First-principles data

- low-density a-InGaZnO4 (5.24 g/cm³) with interstitial H, mean over 4 sites with 2 In around the hydroxyl's O, Fermi level at the conduction band minimum, against ½H2: HSE (remark: a learned potential made the glass; not checked against measurements) formation energy (charge +1) -0.59 eV
- chain-C6 adsorbed on Ru(0001), chain-C6: a chain of bare carbon atoms: r2SCAN+rVV10//rev-vdW-DF2 (remark: the same calculation in rev-vdW-DF2 missed its lab check) formation energy (against CH4(g) and H2(g)) 9.84 eV